{"formula": "V3FeAs4", "sg": "Pm, no. 6", "xc": "r²SCAN", "average Bader volume of V [Å^3]": 10.7, "average Bader volume of Fe [Å^3]": 11.3, "average Bader volume of As [Å^3]": 21.1}